First-principles data

1. Rb2SeCl6 (Fm-3m), neutral Rb interstitial, 36-atom supercell: PBEsol theoretical largest spacing between adjacent energy levels near the Fermi level 1.233 eV, theoretical energy of the lowest unoccupied state relative to the highest occupied state 0.124 eV
2. V3C (Pmmn), (100)-oriented surface, d_slab = 4.1 Å: HISS theoretical band gap E_g 0.00 eV
3. AgNCO (P21/m), Br replacing O, 1 out of 8: r2SCAN+D3(BJ) net spin magnetization integrated over the cell 1 Bohr magnetons, largest local spin magnetic moment μ_spin 0.204 Bohr magnetons
4. Sr2Pt4Si3 (I-4m2), (100)-oriented surface, d_slab = 6.2 Å: WC theoretical band gap E_g 0.00 eV
5. CaAl2O4 (P21/m), Zr replacing Al (site 2 of 2), 1 out of 8: PET-OMat-S (machine-learned potential) energy of substitution 2.29 eV
6. TaMoS3Se (P3m1): SG4 mean density of states in a window of roughly ±0.4 eV centred on E_F 0.351 states/eV per atom
7. B19 VPt (Pmma), (001)-oriented surface, d_slab = 9.5 Å: r2SCAN+SOC WF 5.09 eV
8. MgCuP (P63/mmc), Ga replacing Mg, 5.56% Ga doping: r2SCAN lattice parameter a 3.895 Å, c-axis lattice parameter 7.126 Å, average distance from the dopant site to its 12 nearest neighbors 2.927 Å, change in cell volume per atom 0.854 %
9. CsClF2 (C2/m), Se replacing Cl, 1 out of 8: r2SCAN lattice parameter a 8.454 Å, lattice parameter b 4.966 Å, c-axis lattice parameter 5.568 Å, average distance from the dopant site to its 2 nearest neighbors 1.962 Å, change in cell volume per atom 0.028 %
10. Sr2Cu2HfSe5 (C2/m): PET-OMat-S (machine-learned potential) heat of formation -1.25 eV atom⁻¹
11. SrGaP (Pnma), (110)-oriented surface, d_slab = 7.7 Å: r2SCAN VBM depth below vacuum 3.07 eV
12. HfTaSi (P4/mbm): r2SCAN volume per atom 17.1 Å³ per atom
13. Pt12Pd3Ga (P4/mmm), neutral Pt vacancy (site 3 of 5), 32-atom supercell, referenced to the pure elements: PBEsol E_form 1.40 eV
14. In2AlSb3 (Pmmn), neutral Al interstitial, 24-atom supercell: PBEsol maximum host-atom displacement 0.632 Å
15. Ca2GaBi4 (I4/mmm), neutral Ga vacancy, 28-atom supercell: v2-sregTM (remark: doubtful) mean density of states in a window of roughly ±0.4 eV centred on E_F 0.449 states/eV per atom
16. InSiTe3 (P-31m), Pt substituting for Te, 1 in 18: r2SCAN+rVV10 theoretical largest spacing between adjacent energy levels near the Fermi level 0.608 eV, theoretical energy of the lowest unoccupied state relative to the highest occupied state 0.608 eV